Calculated properties

Formula	Symmetry	Case	Method	Remark	Result
(001) Mo2VO6 surface	P42/mnm, tetragonal	film 12.5 angstroms in thickness	AM05	doubtful: the cell's symmetry or starting geometry may have kept it from a lower structure	electronic density of states near the Fermi level (within about 0.2 eV) 0.528 states/eV per atom; spin polarisation in the vicinity of the Fermi level 35.37 %; maximum atom-resolved spin moment 1.230 μ_B
MgYAlGe2	P3m1, trigonal	-	HSE06	-	electronic density of states near the Fermi level (within about 0.2 eV) 0.107 states/eV per atom
Ti4GaC2S	P-6m2	(11-20) surface, 4.7 Å film	LDA	-	electronic density of states near the Fermi level (within about 0.2 eV) 0.697 states/eV per atom
YScIrZn	-	(110) film, with a thickness of about 10 Å	WC	-	electronic density of states near the Fermi level (within about 0.2 eV) 0.805 states/eV per atom